We ran PBEsol against the same mixture relaxed again on hexagonal Ge2InNi3 [P6/mmm, hexagonal] (compare: mixture) and found that its ΔE vs. competing-phase mixture (PBEsol) is -6 meV/atom. When HfTiO4 [P21212] (compare: mixture) is calculated with PBEsol against the same mixture relaxed again, the ΔE vs. competing-phase mixture (PBEsol) is 53 meV/atom. We ran PBEsol against the same mixture relaxed again on orthorhombic CNb3Si [Cmcm, orthorhombic] (compare: mixture) and found that its ΔE vs. competing-phase mixture (PBEsol) is -11 meV/atom.